Computed values

orthorhombic CaPdIn$_2$ (001) [#63], slab thickness = 11.6 Å; DFT-r2SCAN; electronic DOS in a window of about ±0.2 eV centered on the Fermi energy 0.519 states/eV per atom
hexagonal elemental iron [#191]; DFT-PBEsol; electronic DOS in a window of about ±0.2 eV centered on the Fermi energy 1.755 states/eV per atom; avg. Fermi velocity v$_F$ 2.345 10⁵ m/s; maximum atom-resolved spin moment 0.001 Bohr magnetons [measured: Fe (γ (fcc)): ordered moment 0.7 μB (for Fe, precipitates in fcc copper, 1.5-4.6 K, neutron diffraction)]
hexagonal ZrCuGa [#187]; DFT-PBEsol; electronic DOS in a window of about ±0.2 eV centered on the Fermi energy 0.386 states/eV per atom; G$_H$ 81.59 GPa; aggregate Young's modulus Y (VRH) 203.6 GPa; elastic tensor component C$_{11}$ 248.6 GPa; elastic tensor component C$_{12}$ 94.59 GPa; elastic tensor component C$_{13}$ 87.29 GPa
triclinic Au$_5$BiS$_4$ (100) [#2], slab thickness = 4.0 Å; r2SCAN+SOC; electronic DOS in a window of about ±0.2 eV centered on the Fermi energy 0.401 states/eV per atom
CaNiCN, thin film exposing the (100) face, ~9 Å thick, indexed on the ordered crystal's axes, outermost Ca replaced by Pb; MS-B86bl (remark: doubtful); electronic DOS in a window of about ±0.2 eV centered on the Fermi energy 0.278 states/eV per atom
YAuBi2, (101) film, about 8 Å thick ({112} on the underlying tetragonal axes), with P for the outermost Bi; BEEF-vdW; electronic DOS in a window of about ±0.2 eV centered on the Fermi energy 0.493 states/eV per atom
Ba$_3$Al$_2$Sn$_2$, thin film exposing the (100) face, ca. 11 Å thick, outermost aluminum exchanged for indium; vdW-DF2; electronic DOS in a window of about ±0.2 eV centered on the Fermi energy 1.107 states/eV per atom
hexagonal YPd$_2$Sn (10$\bar{1}$0) [#194], slab thickness = 11.8 Å; DFT-HSE06; electronic DOS in a window of about ±0.2 eV centered on the Fermi energy 0.372 states/eV per atom
tetragonal CaPd$_2$GeSi (100) [#107], slab thickness = 8.4 Å; HSEsol+SOC; electronic DOS in a window of about ±0.2 eV centered on the Fermi energy 0.432 states/eV per atom
MgScPtAu [F-43m], (110) surface, 11.5 Å film; DFT-r2SCAN; electronic DOS in a window of about ±0.2 eV centered on the Fermi energy 0.580 states/eV per atom
hexagonal Fe$_3$Al$_2$Si (10$\bar{1}$0) [#194], slab thickness = 4.1 Å; r2SCAN+rVV10; electronic DOS in a window of about ±0.2 eV centered on the Fermi energy 0.575 states/eV per atom; spin polarization near the Fermi level -56.24 %; maximum atom-resolved spin moment 2.668 Bohr magnetons
hexagonal LaPt$_2$Ga (10$\bar{1}$0) [#194], slab thickness = 15.2 Å; r2SCAN+SOC; electronic DOS in a window of about ±0.2 eV centered on the Fermi energy 0.501 states/eV per atom